At the PBEsol+DMFT level, Mo1 Pt1 (Pmma, #51) (-2.4% equibiaxial strain in (010)) shows a maximum long-time d-shell magnetic moment in the paramagnetic phase of 0.099 μB, a maximum equal-time d-shell moment of 1.751 μB and a quasiparticle mass enhancement of 1.080.